Simulation summary

Pt2Al3 [P-3m1], substitutional O (O_Pt) in the off-centre configuration / PBEsol (remark: not checked against measurements; a lower pair with a displaced host atom isn't counted) / defect formation energy relative to the lowest-energy O site at the Pt-rich limit where a native defect becomes spontaneous: 0.62 eV